ring-C5 adsorbed on Rh(211), ring-C5: a ring of bare carbon atoms | rev-vdW-DF2 (remark: the surface itself rearranges) | q_Bader(ads) -0.95 e | ΔΦ upon adsorption (1 adsorbate per 1.07 nm²) -0.11 eV | upper end of the adsorbate's harmonic vibrational spectrum 1044 cm^-1
CHC(O)CH2O/Cu(111) | rev-vdW-DF2 | q_Bader(ads) -1.39 e | ΔΦ upon adsorption (1 adsorbate per 0.9 nm²) -0.28 eV | upper end of the adsorbate's harmonic vibrational spectrum 2971 cm^-1
Ru(dmbd)(CO)3 adsorbed on Ru(0001) precovered with 0.6 dmbd per nm², 1.59 nm² cell, dmbd: 2,3-dimethylbutadiene | rev-vdW-DF2 (remark: a ligand is bound by another atom than usual) | q_Bader(ads) -1.14 e | change in work function due to adsorption -0.10 eV | upper end of the adsorbate's harmonic vibrational spectrum 3134 cm^-1
CF2 adsorbed on bare TiN(100), coverage 0.86 per nm², intact | r²SCAN+rVV10 | total Bader charge summed over the adsorbate atoms, net of nuclear charge -0.35 e | adsorbate-induced work function change 0.54 eV
SiH4 on F-precovered Mo(110) (7.1 F/nm²), surface cell area 1.12 nm² | rev-vdW-DF2 (remark: the layer rearranges into a higher form than its reference, and a lower one may exist; an adsorbed state may be short-lived; it may split as it lands) | q_Bader(ads) -0.60 e | change in work function due to adsorption -0.55 eV | upper end of the adsorbate's harmonic vibrational spectrum 2164 cm^-1
W(CH3C(CH2)(CH3)N) adsorbed on Si-terminated tetragonal WSi2(112) | rev-vdW-DF2 | q_Bader(ads) -0.42 e | ΔΦ upon adsorption (1 adsorbate per 1.24 nm²) -0.29 eV | upper end of the adsorbate's harmonic vibrational spectrum 3021 cm^-1
CH2CCH on Al/Ir-terminated IrAl(110) | rev-vdW-DF2 | q_Bader(ads) -0.93 e | ΔΦ upon adsorption (1 adsorbate per 1.02 nm²) -0.57 eV | upper end of the adsorbate's harmonic vibrational spectrum 3094 cm^-1
Ir(cyclo[CH2CHCHCHCHCH])(MeCp) adsorbed on Ir(111) | rev-vdW-DF2 | q_Bader(ads) -0.19 e | ΔΦ upon adsorption (1 adsorbate per 1.61 nm²) -1.29 eV | upper end of the adsorbate's harmonic vibrational spectrum 3024 cm^-1
Hf(NEtMe)4 adsorbed on bare Co(0001), coverage 0.68 per nm², intact | r²SCAN+rVV10 | total Bader charge summed over the adsorbate atoms, net of nuclear charge 0.02 e | adsorbate-induced work function change -1.49 eV | modulus of the adsorbate's Hirshfeld-projected spin magnetic moment 0.19 μ_B
AlCpCl adsorbed on Al-terminated γ-TiAl(110) | rev-vdW-DF2 (remark: some starts fell apart, so it may be short-lived) | q_Bader(ads) -0.80 e | ΔΦ upon adsorption (1 adsorbate per 1.37 nm²) -0.13 eV | upper end of the adsorbate's harmonic vibrational spectrum 3138 cm^-1
MoCl5 on the pristine trigonal α-quartz SiO2 (0001) surface closed by siloxane bridges, molecularly adsorbed at 0.70 per nm² | r²SCAN+rVV10 | total Bader charge summed over the adsorbate atoms, net of nuclear charge 0.01 e | E_vac(after adsorption) − E_vac(before adsorption) -0.34 eV | modulus of the adsorbate's Hirshfeld-projected spin magnetic moment 0.99 μ_B
SiHI2 adsorbed on Si-terminated ZrSi2(021) (axes c < a < b) | rev-vdW-DF2 | q_Bader(ads) -0.38 e | ΔΦ upon adsorption (1 adsorbate per 0.92 nm²) -0.13 eV | upper end of the adsorbate's harmonic vibrational spectrum 1723 cm^-1